Calculated properties

When InGaZnO4 (space group R3m, #160) (+1.5% axial strain in the [1-100] direction) is calculated with DFT-PBE, the energy difference ΔE with respect to the unstrained lattice is 1.189 meV/atom and the σ_uniaxial (tensile > 0) is 2.215 GPa.
We ran EAM (force field) on B2 NiAl (+1% axial strain in the [111] direction) and found that its energy difference ΔE with respect to the unstrained lattice is 0.639 meV/atom and its σ_uniaxial (tensile > 0) is 1.505 GPa.
We ran rigid-ion Morse (force field) on SrAl2TiO6 (space group Imm2, #44) ((010) in-plane biaxial strain of -2%) and found that its energy difference ΔE with respect to the unstrained lattice is 9.152 meV/atom and its avg. in-plane stress (+ = tension) is -7.139 GPa.
When AgCuZn2 (space group P4/mmm) (+4.5% uniaxial strain along [110], other dimensions held) is calculated with MACE-MPA-0 (machine-learned potential), the energy difference ΔE with respect to the unstrained lattice is 12.73 meV/atom and the σ_uniaxial (tensile > 0) is 5.849 GPa.